{"formula": "Mg2O6TiZr", "sg": "#146", "xc": "rSCAN", "remark": "doubtful: it includes the strain energy of another functional's geometry", "energy of mixing from MgTiO3 and MgZrO3 in the R3c structure [meV/atom]": 13.12}